First-principles data

According to r2SCAN on HSE06 geometries, Os on Si's site in 4H-SiC (P63mc) (4H polytype, charge +1, spin 1/2, on the quasi-cubic site of Si, about Cs symmetry, nucleus: C with 4 Si at 1.87 to 1.89 Å, 4.38 Å from the atom with the most spin, mean of 2 alike) has a local spin population from Voronoi analysis of 0.008 electrons.
According to r2SCAN on HSE06 geometries, an Y-on-Hf substitution complexed with a Ta-on-Hf substitution (Y_Hf–Ta_Hf) in o-hafnium(IV) oxide (Pca2_1) (charge +1, spin 1/2, about C1 symmetry, nucleus: Y with 8 O at 2.18 to 3.04 Å, part of the defect, 2.37 Å from the atom with the most spin) (remark: the electron may be partly the host's own) has a local spin population from Voronoi analysis of -0.003 electrons.